Task: estimate the PBEsol ΔSCF on r2SCAN+rVV10 geometries result for a surface Ru atom (bonded to 9 Ru, and to Si of the adsorbate; level with the adsorbate-free surface's top heavy atom; one of 3 alike) beside reacted SiCl2 (split into ClSi (on Ru) and Cl (on Ru)) on bare Ru(0001) surface (at a coverage of 0.99/nm²) (remark: its lab check passed, but had no case like this; other products may be lower).
Answer: Ru 3d5/2 core-level binding energy relative to EF (calibrated against one experimental peak) 279.60 eV and binding energy offset of the ruthenium 3d5/2 photoemission peak from the substrate's own peak -0.40 eV